Computed values

Within PBEsol+DMFT, AgMnSe4Ti (#74) is found to have a largest long-lived d-shell local moment in the paramagnetic state of 3.742 μ_B and a maximum equal-time d-shell moment of 3.892 μ_B.